Calculated properties

Task: estimate the RPBE result for interstitial O at the coincidence interface of B20 CoSi(001) with N-terminated TiN(111) (areal solute density 1/1.15 nm⁻², commensurate 6:15 surface cells, θ = 0°, ε(TiN) = 1.5%, -2.4%) (remark: not checked against measurements; an idealized interface, with no sites tried inside the TiN; the host has moments that may be an artifact; the interface was relaxed in a higher electronic state).
Answer: segregation energy at the most stable site, relative to an interstitial site in bulk CoSi (negative = favourable) -3.05 eV

Q: What does r²SCAN give for interstitial N at the coincidence interface of B20 CoSi(001) with bcc Ta(110) (1.15 nm² of interface per solute atom, supercell with 6:15 surface cells, rotation angle 1°, in-plane strains in Ta of 2.7% and -3.2%) (remark: not checked against measurements; an idealized interface, with no sites tried inside the Ta; the host has moments that may be an artifact; the interface was relaxed in a higher electronic state)?
A: The segregation energy at the most stable site, relative to an interstitial site in bulk CoSi (negative = favourable) is -5.22 eV.